formula  symmetry  functional  ρλ along the worst axis [×10⁻¹⁶ Ω m²]
AuPd6Hf  P4/mmm, no. 123  DFT-r2SCAN  14.5